DFT results

Crystal & System & Method & Remark & Mg 2p3/2 BE shift from the substrate signal [eV] \\
\hline
bare MgO(100) & surface Mg atom (bonded to 4 O, and to F and C of the adsorbate; 0.1 Å above the adsorbate-free surface's top heavy atom) beside reacted CF2 (split into CO (with O from the slab, on Mg) and 2 × F (on Mg)), coverage 0.71 per nm² & HSE06 ΔSCF on r²SCAN+rVV10 geometries & its lab check passed, but had no case like this; other products may be lower & 1.05 \\